Computed values

As3Ga6P2Sb [Cm], +3% uniaxial strain along [001]; HSE06; theoretical energy gap 0.6 eV